Simulation summary

m-hafnium oxide, Sn on the Hf site paired with W on the Hf site, charge -2, spin 1, about C1 symmetry, nucleus: W with 7 O at 1.97 to 2.21 Å, part of the defect and with the most spin
functional: hybrid DFT (HSE06)
remark: transition-metal guests' couplings missed their lab check; much of the isotropic part may be the PAW potential's error; the PAW potential made test molecules' isotropic parts too large; the orbital term is left out, and may be large; the isotropic part lacks core polarization; in a test radical the isotropic part was over 25% off the all-electron value
tungsten-183 isotropic HFCC: -179 MHz